Computed values

r2SCAN run on orthorhombic ordered In0.25Al0.75P0.5As0.5 (Pmm2), at 1 GPa finished: lattice parameter a = 3.988 Å, unit-cell parameter b = 4.001 Å, cell length c = 11.32 Å, ρ = 3.745 g/cc, mean nearest-neighbour (NN) spacing = 2.417 Å, shortest Al–neighbor distance in the first coordination shell = 2.377 Å
PBE run on rhombohedral MnSnSe3 (R3), spins ferromagnetic finished: lattice parameter a = 6.776 Å, cell length c = 18.71 Å, ρ = 5.499 g/cc, mean nearest-neighbour (NN) spacing = 2.589 Å